Formula	Space group	Theory	Remark	Magnetization M [Bohr magnetons per atom]
Na2Sn2Se3	C2/c	r2SCAN+rVV10	-	0.00
triclinic Sn8Cd7MoSb8As8	P1	r2SCAN+rVV10	-	0.00
NaSr2	I4/mmm	DFT-r2SCAN	-	0.00
monoclinic C3H4O2N2	C2/c	r2SCAN+rVV10	-	0.00
monoclinic Nb3CuO8	P21/c	DFT-PBEsol	-	0.00
pyrochlore Hf2Sm2O7	-	DFT-r2SCAN	4f moments left out	0.00
cubic RhScSb	F-43m	DFT-r2SCAN	-	0.00
monoclinic Ge2SeS	P21/m	DFT-r2SCAN	-	0.00
orthorhombic Pd2NiTe2	Ibam	DFT-r2SCAN	-	0.00
monoclinic Sn2Zn2Sb3P	C2	DFT-r2SCAN	-	0.00
triclinic In16Sc15HoS48	P1	HSE06+D3	4f moments left out	0.00
In15GaSb16	Cm	r2SCAN+rVV10	-	0.00
zinc-blende CdS	-	optB86b-vdW	-	0.00
tetragonal Mn2CeGe4O12	P4/nbm	DFT-r2SCAN	the magnetic order is undecided	0.53
tetragonal Au2ZnO4	I41/amd	r2SCAN+U+rVV10	-	0.00
B1 NdTe	-	DFT-PBEsol	4f moments left out	0.00
monoclinic BiRhSr	P21/c	DFT-r2SCAN	-	0.00
cubic Cu4Pd3Mn	Im-3m	DFT-r2SCAN	-	0.58
cubic antiperovskite Mg3SbN	-	r2SCANh	-	0.00
cubic Bi4Au3La3	I-43d	HSEsol	-	0.00
orthorhombic SnCdSbAs	I212121	r2SCAN+rVV10	-	0.00
trigonal Co3Mn2Si	P-3m1	DFT-r2SCAN	-	1.50
rhombohedral InZn2SbO6	R3	DFT-r2SCAN	-	0.00
monoclinic AgSi15B8P8	C2	DFT-r2SCAN	-	0.00